Calculated properties

r2SCAN+rVV10 run on CsNa2CuCl4 (Cmcm) finished: electric field gradient (EFG) Vzz at cesium nuclei = 5.84 ×10²¹ V/m², electric field gradient asymmetry η at the cesium nucleus = 0.53, Cs NQCC (absolute value) = 0.484 MHz, max. NQR freq. (Cs) = 0.101 MHz, electric field gradient (EFG) Vzz at sodium nuclei = 0.32 ×10²¹ V/m², electric field gradient asymmetry η at the sodium nucleus = 0.16
r2SCAN run on rhombohedral Sr2Ca2Ag15 intermetallic (R-3m, #166) finished: lightness (L*) = 90, redness (a*) = -1, CIELAB b* = 9, C* (CIELAB color) = 9
r2SCAN run on SrB4Se7 (Pmn21) finished: heat of formation = -0.53 eV per atom
r2SCAN run on monoclinic La3Ir2Ge4 (lanthanum iridium germanide) (C2/m, #12) finished: ε″ (interband, 3 eV) = 14, ε″ (interband, 5 eV) = 10